Simulation summary

DFT-r2SCAN run on TaN [P-6m2], added Au atom, having taken the site of one N, which it pushed off finished: Bader charge of Au = -0.93 e, magnetic moment of Au = 0.09 μB, relaxation volume = 28.6 Å³, shortest Au-N distance = 2.04 Å, shortest Au-Ta distance = 2.42 Å
harmonic transition-state theory on RPBE//rev-vdW-DF2 run on reaction Ir(C2H4)2(acac)* → Ir(CH3C(O)CC(CH3)O)(C2H4)2* + H* on Ir(111) precovered with 5.0 C2H5 per nm², 1.61 nm² cell, acac: acetylacetonate (remark: the barrier may be far too high, as the top wasn't joined to the reactant; any barrier to entering the layer is left out; no saddle, as the path falls straight to the products; may be too fast, as any rise to the separated fragments isn't counted) finished: log10 of the reaction probability per collision from the gas (300 °C, if the layer doesn't block it) = -61.0
BEEF-vdW on rescaled rev-vdW-DF2 geometries run on outward diffusion of O at the stepped Rh(211) surface, the most weakly bound atom of an adsorbed layer of 9.9 O atoms/nm² (7 per cell), with the others left on the surface, from its most stable site 2.15 to 4.3 Å deep to that up to 2.15 Å deep (remark: not checked against measurements; a whole plane shifted sideways, so it may depend on the slab's size; a lower route may have been missed; not the effective barrier, as the route passes a lower minimum that would trap the atom) finished: energy of the saddle point relative to the starting site (without zero-point energy) = 1.28 eV
DFT-HSE06 run on anatase O2Ti [I41/amd, #141], chromium-on-titanium substitution, charge +1, spin 1/2, about Cs symmetry, nucleus: O with 3 Ti at 1.92 to 2.00 Å, 4.1 Å from the atom with the most spin, mean of 2 alike finished: isotropic ¹⁷O hyperfine coupling a = 0.67 MHz, axial ¹⁷O hyperfine coupling b (A∥ = a + 2b) = 0.47 MHz, quadrupole coupling eQVzz/h of ¹⁷O = -1.22 MHz, field-gradient asymmetry η = 0.66, net spin on the atom (in its Voronoi cell) = -0.003 electrons, net p spin on the atom (in its PAW sphere) = -0.003 electrons
HSE06 ΔSCF on r2SCAN geometries run on In-Ga-O in the amorphous phase (In:Ga at. ratio 1:2), Ga atom (neighbours O at 1.83, 1.89 and 1.90 Å; H at 1.57 Å; nearest metal Ga at 3.12 Å; 1.57 Å from the defect) at interstitial H (charge -1; as H on metal; nearest metals Ga at 1.6 Å, Ga at 2.2 Å, Ga at 2.6 Å, In at 2.8 Å and Ga at 3.1 Å) (remark: not checked against measurements; a learned potential made the glass; usually not the lowest form at this charge; without the cell's charged background, about 0.2 eV higher per unit of positive charge) finished: core-level Ga 2p binding-energy shift (relative to its element's mean in the defect-free film) = -0.58 eV
LAK on r2SCAN+rVV10 geometries run on γ-InSe (R3m) with 3.12 % of the Se atoms substituted by As, i.e. 5.3×10²⁰ As per cm³, bulk layered crystal, periodic neutral dopants, site beside 3 In (lower half of its layer, along z), undoped r2SCAN+rVV10 lattice, site symmetry 3m, no SOC (remark: the same calculation in HSE06 missed its lab check; another form is close in energy, and other methods may prefer it) finished: optical effective mass along c (undoped host with as many holes in rigid bands) = 0.254 m_e, optical effective mass perpendicular to c (undoped host with as many holes in rigid bands) = 1.41 m_e
ωB97M-V//ωB97X-D3(BJ) run on ligand exchange between ReCl5 and SiH3N(CH3)2 to give Re(N(CH3)2)Cl4 and SiH3Cl in the gas phase finished: Eckart tunneling factor at the highest transition state (100 °C) = 1, Eckart tunneling factor at the highest transition state (200 °C) = 1, Eckart tunneling factor at the highest transition state (300 °C) = 1, Eckart tunneling factor at the highest transition state (400 °C) = 1
HSE06-D3(BJ)//r2SCAN+rVV10 run on SiO2(101) (α-cristobalite, 4.9 single silanols/nm²), reaction O-SiMe(OMe)2* + H2O → O-SiMe(OH)(OMe)* + MeOH (co-reactant's ligand exchange; following O-H* + SiMe(OMe)3 → O-SiMe(OMe)2* + MeOH; the grafted Si is bonded to one O of the surface), A_cell = 1.63 nm² (remark: r2SCAN+rVV10 missed its lab check on barriers; a higher saddle may lie on the way) finished: activation barrier (from the adsorbed state) = 1.34 eV, transition-state energy (relative to the separated reactants) = 0.63 eV, reverse barrier (from the adsorbed products) = 1.36 eV
DFT-HSE06 run on ferroelectric orthorhombic HfO2, tantalum-zirconium pair (Ta_{Hf}–Zr_{Hf}), charge 0, spin 1/2, about C1 symmetry, nucleus: O with 1 Ta at 2.02 Å, 1 Zr at 2.14 Å and 1 Hf at 2.15 Å, 2.02 Å from the atom with the most spin (remark: the electron may be partly the host's own) finished: isotropic ¹⁷O hyperfine coupling a = 3.76 MHz, axial ¹⁷O hyperfine coupling b (A∥ = a + 2b) = -2.85 MHz, quadrupole coupling eQVzz/h of ¹⁷O = 2.48 MHz, field-gradient asymmetry η = 0.31, net spin on the atom (in its Voronoi cell) = 0.036 electrons, net s spin on the atom (in its PAW sphere) = -0.001 electrons
rev-vdW-DF2 run on TS geometry for migration of atomic fluorine into the Mo3Si(110) surface terminated by Si, the weakest-bound atom of a 10.3 F atoms/nm² adlayer (7 per cell), others kept on the surface, between its most stable site within 2.15 Å below the surface and that 2.15–4.3 Å deep finished: vibrational frequency of F in the fixed host (lower of two modes across the path) = 483 cm⁻¹, vibrational frequency of F in the fixed host (higher of two modes across the path) = 494 cm⁻¹
rev-vdW-DF2 run on Ir(CH2CHCH)* → Ir* + CH2CHCH* (IrAl(110), Al/Ir-terminated, precovered with 5.9 Al(CH3) nm⁻²), slab cell with a surface area of 1.02 nm² (remark: this method missed its lab check on clean surfaces' barriers; the layer rearranges into a higher form than its reference, and a lower one may exist; an adsorbed state may be short-lived; the saddle is mainly another motion than the bond's breaking) finished: activation barrier from the adsorbed reactant = 1.98 eV
PBEsol on HSE06 geometries run on HfO4Zr [Pc, #7], strontium-tantalum pair (Sr_{Hf}–Ta_{Hf}), polar orthorhombic phase, Hf and Zr in alternate (001) planes, charge -2, spin 1/2, about C1 symmetry, nucleus: Ta with 7 O at 2.02 to 2.33 Å, part of the defect and with the most spin (remark: transition-metal guests' couplings missed their lab check; the orbital term is left out, and may be large; the isotropic part lacks core polarization) finished: axial ¹⁸¹Ta hyperfine coupling b (A∥ = a + 2b) = -61.6 MHz
RPBE + defect scattering theory run on NiSi [Pnma, #62], added Cl atom, Si-site kick-out, with the displaced Si kept in the cell (remark: not checked against measurements; less reliable, as a host atom has left its site; another form has nearly the same energy) finished: residual resistivity in the dilute limit (averaged over directions) = 51.8 μΩ cm per at.%
DFT-r2SCAN run on 4H-CSi [P63mc, #186], boron-magnesium pair (B_{C}–Mg_{Si}), lowest formation energy configuration for each q (remark: the pair may not be bound; not checked against measurements) finished: lowest principal value of the elastic dipole (positive if it expands the crystal) (charge -3, Fermi level at the valence band top) = 17.0 eV, middle principal value of the elastic dipole (positive if it expands the crystal) (charge -3, Fermi level at the valence band top) = 17.0 eV, highest principal value of the elastic dipole (positive if it expands the crystal) (charge -3, Fermi level at the valence band top) = 21.9 eV
DFT-r2SCAN run on In-Ga-O in the amorphous phase (In:Ga at. ratio 3:1), O atom (bonded to 3 In and 1 Ga; 3.68 Å from the defect) at interstitial H (charge +1; as a hydroxyl; nearest metals In at 2.5 Å, In at 2.7 Å, In at 2.9 Å, In at 3.0 Å and In at 3.1 Å) (remark: such values missed their lab check; a learned potential made the glass) finished: quadrupole coupling C_Q of ¹⁷O = -1.98 MHz, field-gradient asymmetry η = 0.80
r2SCAN-D4/SMD//B3LYP-D4 run on Si-N bond breaking by H2PO4⁻(aq) in SiCN modeled as a Si(CH3)(OH)2-NHSiH3 cluster, 3 extra explicit H2O, [etchant] = 1 M, associative pathway (remark: this method missed its lab check) finished: Gibbs energy of the reactant complex relative to the separated reactants (25 °C) = 2.8 kJ/mol, Gibbs energy of the first transition state relative to the separated reactants (Si-O forms, 25 °C) = 56.5 kJ/mol, Gibbs energy of the intermediate relative to the separated reactants (adduct, 25 °C) = 14.8 kJ/mol, Gibbs energy of the second transition state relative to the separated reactants (Si-N breaks, 25 °C) = 18.7 kJ/mol, Gibbs energy of the product complex relative to the separated reactants (25 °C) = -23.7 kJ/mol